First-principles data

| crystal | space group | case | method | result |
|---|---|---|---|---|
| Y3Pd3Ag2 | P63/mcm | (10-11) surface, 11.0 Å film | GGA-PBEsol | density of states within about 0.2 eV of the Fermi level 0.616 states/eV per atom |
| IrCr | P-6m2 | - | HSE | density of states within about 0.2 eV of the Fermi level 0.685 states/eV per atom; mean Fermi velocity 5.277 10⁵ m/s |
| NbCo3Al2 | P4/mmm | - | GGA-PBEsol | density of states within about 0.2 eV of the Fermi level 0.519 states/eV per atom; shear modulus (Hill average) 113.4 GPa; Young's modulus (Hill average) 287.4 GPa; elastic constant C11 342.5 GPa; elastic constant C12 126.6 GPa; elastic constant C13 147.4 GPa |
| L12 Rh3Ta | Pm-3m | (111) surface plane, 11.1 Å slab | GGA-PBEsol | density of states within about 0.2 eV of the Fermi level 0.824 states/eV per atom |